HSE06 on r2SCAN geometries predicts that an O atom (bonded to 2 In, 1 Ga and 1 Zn; 2.99 Å from the defect) at an O vacancy holding two H (charge +2; as one H on metal and a hydroxyl; the missing O was bonded to 3 In and 1 Zn; nearest metals Zn at 1.7 Å, In at 2.2 Å, In at 2.3 Å, In at 2.5 Å and Zn at 3.0 Å) in amorphous InGaZnO4 (remark: such values missed their lab check; a learned potential made the glass) has a nuclear quadrupole coupling constant C_Q of ¹⁷O of 3.09 MHz.